Calculated properties

Compound	System	Method	Remark	Result
thermal ALD of Mo5Si3 on Si-terminated Mo5Si3(110) from Mo(CO)6, then SiH3Cl	doses: 10 Pa for 2 s then 100 Pa for 10 s, with 5 s purges	a mean-field microkinetic model on optB88-vdW//rev-vdW-DF2 (worse than guessing on published processes)	this model missed its lab check; growth from the precursor alone may be false; the model has no sink for the precursor's carbon, so any that stays limits growth; some by-products' volatility is assumed; no growth of Mo5Si3, with solid MoC favoured; that may be false, as this functional puts deposition too far uphill	net areal density of Mo atoms added per cycle at 200 °C 0.0083 atoms/nm²; net areal density of Si atoms added per cycle at 200 °C 0.00 atoms/nm²
thermal MoSi2 ALD on Si-terminated hexagonal MoSi2(10-11) using a MoF5/SiH3N(CH3)2 pulse sequence	doses: 10 Pa for 2 s then 100 Pa for 10 s, with 5 s purges	a mean-field microkinetic model on rev-vdW-DF2 (worse than guessing on published processes)	this model missed its lab check; saturation is unsure, as dense layers rebuild the surface; self-limited growth, with solid C favoured; the amount may depend on the film's assumed reach	net areal density of Mo atoms added per cycle at 400 °C 8.6 atoms/nm²; net areal density of Si atoms added per cycle at 400 °C 16 atoms/nm²
thermal ALD of Mo2N on Mo/N-terminated β-Mo2N(001) from MoH2Cp2, then NH3	doses: 10 Pa for 2 s then 100 Pa for 10 s, with 5 s purges	a mean-field microkinetic model on rev-vdW-DF2 (worse than guessing on published processes)	this model missed its lab check; the model lacks some of a nitride's states, so a lack of growth may be false; the precursor already loosens a ligand as it lands; the model has no sink for the precursor's carbon, so any that stays limits growth; saturation is unsure, as dense layers rebuild the surface; no growth of Mo2N, with solid C favoured; that may be false, as this functional puts deposition too far uphill	net areal density of Mo atoms added per cycle at 100 °C 0.00 atoms/nm²; net areal density of N atoms added per cycle at 100 °C 0.00 atoms/nm²; net areal density of Mo atoms added per cycle at 200 °C 0.00 atoms/nm²; net areal density of N atoms added per cycle at 200 °C 0.00 atoms/nm²; net areal density of Mo atoms added per cycle at 300 °C 0.00 atoms/nm²; net areal density of N atoms added per cycle at 300 °C 0.00 atoms/nm²
MoCp(CO)2(NO)/purge/H2/purge sequence for thermal ALD of Mo on Mo(111)	doses: 10 Pa for 2 s then 100 Pa for 10 s, with 5 s purges	a mean-field microkinetic model on optB88-vdW//rev-vdW-DF2 (worse than guessing on published processes)	this model missed its lab check; the precursor already loosens a ligand as it lands; the model has no sink for the precursor's carbon, so any that stays limits growth; no growth of Mo, with solid C favoured; that may be false, as this functional puts deposition too far uphill	net areal density of Mo atoms added per cycle at 100 °C 0.00 atoms/nm²; net areal density of Mo atoms added per cycle at 400 °C 0.00 atoms/nm²